Computed values

PBEsol ΔSCF on r²SCAN+rVV10 geometries predicts that a surface Zr atom (bonded to 6 O, and to C of the adsorbate; 1.6 Å below the adsorbate-free surface's top heavy atom) beside intact adsorbed CO on hydroxylated monoclinic ZrO2(-111) surface (4.5 bridging OH/nm²) (θ = 0.75 nm⁻²) (remark: its lab check passed, but had no case like this; less sure for a transition metal in a compound) has a core-level Zr 3d5/2 binding-energy shift (relative to the substrate's own line) of -0.20 eV.